Q: What does r²SCAN give for the orthorhombic FLa5N4 (013) surface (space group Immm) (F termination above La)?
A: The work function φ is 2.88 eV.

Q: What does r²SCAN give for monoclinic Hf3N2O3 (space group Cm)?
A: The calculated bandgap is 3.59 eV.

Task: estimate the r2SCAN with HSE06 band edges result for the point defect F_{O} in spinel O4Sc2Zn (Δμ at the growth limit of lowest defect ΔHf).
Answer: formation energy (EF = Eg/2) -0.31 eV

Q: What does r2SCAN with HSE06 band edges give for the point defect Li_{Ca} in burpalite (CaF2Na2O7Si2Zr) (Δμ at the growth limit of lowest defect ΔHf) (remark: further charges may be stable)?
A: The energy of formation for net charge 0 with the electron chemical potential at the VBM is 1.51 eV and the energy of formation for net charge -1 with the electron chemical potential at the VBM is 3.59 eV.

Task: estimate the r2SCAN with HSE06 band edges result for the point defect v_{Lu} in triclinic Ge2Lu2O7 (space group P-1) (on the 2i (0.23, 0.45, 0.24) site) (remark: further charges may be stable).
Answer: number of unpaired spins in charge state -3 0.00

Q: What does r²SCAN give for a random substitutional alloy of LaxY1−xScO3 (x = 0.125) (space group Pnma)?
A: The ΔEf is -3.84 eV/atom.

Task: estimate the r²SCAN result for the orthorhombic La5O7Se6V3 (010) surface (space group Pmmn) (Se (out of LaOSe) termination above La).
Answer: work function φ 4.34 eV

Task: estimate the HSE result for the (100) face of pentahydroborite (CaB2O(OH)6·2H2O) (H termination above O, from the bulk band edges).
Answer: electron affinity (EA) 0.52 eV

Q: What does r²SCAN give for the H-BLaO3 (10-1) surface (space group P21/m) (2 O termination above B, from the bulk band edges)?
A: The electron affinity (EA) is 1.41 eV.

Task: estimate the r²SCAN result for the cubic CGeMn3 (100) surface (space group Pm-3m) (Mn2C termination above MnGe).
Answer: work function φ 4.36 eV

Q: What does r²SCAN give for the monoclinic F7PaRb2 (001) surface (space group C2/c) (F termination above F and Rb)?
A: The vertical relaxation of surface fluorine (negative towards the centre of the slab) is 0.14 angstrom.

Task: estimate the r2SCAN+U result for the (001) surface of Ni4Nb2O9 (space group Pbcn) (ending in half a plane of Ni over O).
Answer: E_surf 1.52 J/m²

Q: What does r2SCAN+rVV10 give for Ce2NiSiI2 (space group P3m1)?
A: The absolute value of the spin moment μS at the Ce site (SOC included) is 0.97 μB, the absolute value of the spin moment μS at the Ni site (SOC included) is 0.17 μB and the net spin magnetic moment including spin–orbit interaction is 1.99 μB per formula unit.

Q: What does HSE give for the (001) surface of C8H12MgN2O8 (space group P21/c) (ending in half a plane of O over H, 2 H, O, C, CHO, CH2N, MgC2O2, CH2N, CHO, C, O, 2 H, H, 2 O and H, from the bulk band edges)?
A: The ionisation energy is 7.85 eV.

Q: What does r2SCAN with HSE06 band edges give for Na vacancy in Na3SbO3 (space group I-43m) (remark: further charges may be stable)?
A: The transition level ε(0/-) measured from the VBM is 1.24 eV and the transition level ε(0/-) measured down from the CBM is 2.84 eV.

Q: What does HSE give for the orthorhombic MgSiSr (100) surface (space group Pnma) (Sr termination above Mg, from the bulk band edges)?
A: The ionisation energy is 1.88 eV.

Task: estimate the r2SCAN+U result for a random substitutional alloy of Bi2Fe3AlO9 (space group Pbam).
Answer: mean atomic volume 13.2 Å³ per atom

Q: What does r2SCAN with HSE06 band edges give for the point defect v_{O} in orthorhombic LaO3Tm (space group Pnma) (direct coordinates 0.45 0.25 0.62, Wyckoff symbol 4c) (remark: further charges may be stable; 4f levels left out)?
A: The transition level ε(-/2-) measured from the VBM is 5.56 eV and the transition level ε(-/2-) measured down from the CBM is 0.89 eV.

Q: What does r²SCAN give for the triclinic Cu3Mo2O9 (121) surface (space group P-1) (a half layer of O termination above Cu, from the bulk band edges)?
A: The electron affinity (EA) is 5.63 eV.

Task: estimate the r2SCAN+rVV10 with HSE06 band edges result for the point defect v_{I} in orthorhombic I4Nb (space group Cmc21) (8b position, fractional coordinates 0.24, 0.24, 0.84, equilibrated with the material's decomposition products).
Answer: formation energy (EF = Eg/2) 0.73 eV

Task: estimate the r2SCAN with HSE06 band edges result for the point defect H_{i} in cubic Ba4O19Sb6 (space group I23) (Δμ at the growth limit of lowest defect ΔHf).
Answer: formation energy (EF = Eg/2) -0.94 eV

Q: What does r2SCAN with HSE06 band edges give for the point defect v_{Pt} in cubic PtSbTm (space group F-43m) (Δμ at the growth limit of lowest defect ΔHf)?
A: The formation energy (EF = Eg/2) is 0.58 eV.

Task: estimate the r2SCAN with HSE06 band edges result for the point defect Al_{Si} in triclinic HfNa2O7Si2 (space group P-1) (on the 2i (0.27, 0.85, 0.85) site).
Answer: number of unpaired spins in charge state +2 1, number of unpaired spins in charge state +1 0.00, number of unpaired spins in charge state 0 1 and number of unpaired spins in charge state -1 0.00

Task: estimate the r2SCAN+rVV10 with HSE06 band edges result for the point defect I_{Te} in orthorhombic SnTe (space group Pnma) (Δμ at the growth limit of lowest defect ΔHf).
Answer: formation energy (EF = Eg/2) 0.57 eV

Q: What does HSE give for the monoclinic PbS3 (100) surface (space group P21/m) (Pb termination above S, from the bulk band edges)?
A: The electron affinity (EA) is 4.31 eV.

Task: estimate the r²SCAN result for the triclinic Cr2Na2O7 (101) surface (space group P-1) (O termination above NaO2, from the bulk band edges).
Answer: ionisation energy 7.69 eV

Task: estimate the r2SCAN with HSE06 band edges result for the point defect Mg_{Tb} in tetragonal Bi2BrO4Tb (space group P4/mmm) (Δμ at the growth limit of lowest defect ΔHf) (remark: further charges may be stable).
Answer: energy of formation for net charge +1 with the electron chemical potential at the VBM 1.59 eV and energy of formation for net charge -1 with the electron chemical potential at the VBM 2.46 eV

Task: estimate the r²SCAN result for the tetragonal Al2Pt2Sr (101) surface (space group I4/mmm) (a half layer of Sr termination above Al).
Answer: work function φ 2.56 eV

Task: estimate the r2SCAN with HSE06 band edges result for the point defect Cl_{O} in rhombohedral O12TeY6 (space group R-3) (Wyckoff position 18f (0.04, 0.18, 0.89), at the chemical potential limit most favorable to the defect).
Answer: formation energy (EF = Eg/2) 2.29 eV

Task: estimate the r²SCAN result for wollastonite (CaO3Si) (space group P-1).
Answer: E_hull 0.0 meV atom⁻¹, E_coh 6.33 eV/atom and volumetric mass density 2.91 g cm⁻³
When it is measured, the density is 2.9 g/cm³ (wollastonite 1A, X-ray density).

Task: estimate the HSE result for a random substitutional alloy of LuVxRh1−xO3 (x = 0.75) (space group Pnma).
Answer: calculated bandgap 2.51 eV

Q: What does r2SCAN+U+rVV10 give for trigonal I6Mg2V (space group P-31m)?
A: The calculated band gap energy Eg of the free-standing monolayer is 3.17 eV, the calculated minimum direct band gap of the monolayer is 3.19 eV and the calculated monolayer bandgap with SOC is 3.15 eV.